Computed values

Q: What does BEEF-vdW give for Co2Ni3Pt5Cu6 (P1) (P1 order with 47% unlike pairs) (remark: doubtful: it includes the strain energy of another functional's geometry)?
A: The E_form is 0.01 eV per atom.

Q: What does r2SCAN+rVV10 give for B4 Cr1 Cu1 Nb4 (P4/m, #83)?
A: The E_form is -0.63 eV per atom.